First-principles data

- bare Pt(111), reaction Hf(NMe2)4 → C8H23HfN4* + H* (by C-H scission; Hf(NMe2)4 = tetrakis(dimethylamido)hafnium) at a full inhibitor layer of butanal (bound by butanal → C4H7O* + ½ H2; 5.4 per nm²), less one molecule per cell,, 1.67 nm² cell: rev-vdW-DF2//r2SCAN+rVV10 (remark: not checked against measurements; a product has no bond to the surface, and might desorb; the reference layer relaxed to a lower form) reaction energy (from the separated reactants to the adsorbed products) -0.05 eV
- amorphous HfO2 with 6.7 OH per nm², reaction HfCl4 → HfCl3* + Cl* at a full inhibitor layer of FC6H4NH2 (bound by FC6H4NH2 + OH* → C6H5NF* + H2O; 3.3 per nm²), 1.19 nm² cell: optB88-vdW//r2SCAN+rVV10 (remark: not checked against measurements; one patch of a glass that a learned potential made) reaction energy (from the separated reactants to the adsorbed products) -1.52 eV
- Mo(110) surface covered by half a monolayer of oxygen on triply coordinated sites in a (2×1) pattern, reaction [C4H9S]* + HfCl4 → Cl* + [C4H9S]HfCl3* at a full inhibitor layer of butanethiol (bound by BuSH → C4H9S* + ½ H2; 5.0 per nm²), less one molecule per cell,, 1.82 nm² cell: r2SCAN+rVV10 (remark: not checked against measurements; the reference layer relaxed to a lower form) reaction energy (from the separated reactants to the adsorbed products) -1.60 eV, reaction energy (from the separated reactants to the separated products) 1.64 eV
- methylated amorphous SiO2 (a model of SiOCH), with 2.8 Si-CH3 and 1.4 OH per nm², carrying the product of O-H* + Mo(PhEt)2 → O-Mo(PhEt)(PhEt·H)*, reaction Mo(PhEt)(PhEt·H)* + H2 → MoH(PhEt)* + PhEt·H2, 1.45 nm² cell: ωB97M-V//r2SCAN+rVV10 (remark: not checked against measurements; one patch of a glass that a learned potential made; the precursor's own reaction is doubtful; the slab may have a lower form) reaction energy (from the separated reactants to the adsorbed products) 0.74 eV, reaction energy (from the separated reactants to the separated products) 1.07 eV, desorption energy of the gaseous product 0.33 eV
- OH-terminated wz-CoO(0001), 5.7 bridge-bonded OH per nm², a model for cobalt's native oxide, reaction O-H* + Ru(cymene)(chd) → O-Ru(chd)(cymene·H)* (Ru(cymene)(chd) = (1,3-cyclohexadiene)(p-cymene)ruthenium), 1.40 nm² cell: HSE06-D3(BJ)//r2SCAN+rVV10 (remark: not checked against measurements) reaction energy (from the separated reactants to the adsorbed products) 0.28 eV
- bare TiN(100), reaction ZrCl4 → ZrCl3* + Cl* at a full inhibitor layer of aniline (bound by aniline → C6H6N* + ½ H2; 4.5 per nm²), less one molecule per cell,, 1.78 nm² cell: r2SCAN+rVV10 (remark: not checked against measurements; its electronic state is in doubt) reaction energy (from the separated reactants to the adsorbed products) -1.30 eV
- bare tungsten(110), reaction SiH3(NSi2H6) → SiH2(NSi2H6)* + H* at a full inhibitor layer of aniline (bound by aniline → C6H6N* + ½ H2; 2.7 per nm²), less one molecule per cell,, 1.48 nm² cell: r2SCAN+rVV10 (remark: not checked against measurements) reaction energy (from the separated reactants to the adsorbed products) -4.73 eV
- bare Cu(111), reaction RuO4 → RuO3* + O* at a full inhibitor layer of butyltrihydroxysilane (bound by Si(nBu)(OH)3 → SiC4H11O3* + ½ H2; 5.4 per nm²), 1.48 nm² cell: r2SCAN+rVV10 (remark: not checked against measurements; the inhibitors move aside, over an unknown barrier; the reference layer relaxed to a lower form) reaction energy (from the separated reactants to the adsorbed products) 1.31 eV
- β-Si3N4(0001) with 6.0 OH/nm² and 6.0 NH/nm², reaction N-H* + Ru(C6H6)(chd) → N-Ru(chd)(C6H6·H)* (Ru(C6H6)(chd) = (benzene)(1,3-cyclohexadiene)ruthenium), 1.50 nm² cell: r2SCAN+rVV10 (remark: not checked against measurements; other bonds change too; the path runs on past a lower product; the slab has a lower form) reaction energy (from the separated reactants to the adsorbed products) 2.38 eV
- Si0.5Ge0.5(100) with Si–Ge dimers each carrying OH on the Si and H on the Ge, the OH alternating sides along the row, reaction Ge-H* + Ru(tmm)(CO)3 → Ge-Ru(CO)3(tmm·H)* (Ru(tmm)(CO)3 = tricarbonyl(trimethylenemethane)ruthenium), 1.22 nm² cell: rev-vdW-DF2//r2SCAN+rVV10 (remark: not checked against measurements; one random arrangement of the alloy) reaction energy (from the separated reactants to the adsorbed products) -0.90 eV
- Si(110) at 1 ML H coverage (one H on every top-layer Si), reaction Ru(dmbd)(CO)3 → Ru(dmbd)(CO)2* + CO (Ru(dmbd)(CO)3 = tricarbonyl(2,3-dimethylbutadiene)ruthenium), 1.25 nm² cell: r2SCAN+rVV10 (remark: not checked against measurements) reaction energy (from the separated reactants to the adsorbed products) 0.78 eV, reaction energy (from the separated reactants to the separated products) 0.92 eV, desorption energy of the gaseous product 0.14 eV
- disordered RuO2 layer on Ru(0001), with 3.8 OH per nm² (a model of ruthenium's native oxide), reaction O-H* + Ru(EtCp)2 → O-Ru(EtCp)* + EtCpH (Ru(EtCp)2 = bis(ethylcyclopentadienyl)ruthenium) at a full inhibitor layer of acetylacetone (enol) (bound by Hacac + OH* → C5H7O2* + H2O; 2.5 per nm²), less one molecule per cell,, 1.57 nm² cell: r2SCAN+rVV10 (remark: not checked against measurements; its electronic state is in doubt; one patch of a glass that a learned potential made) reaction energy (from the separated reactants to the separated products) 0.69 eV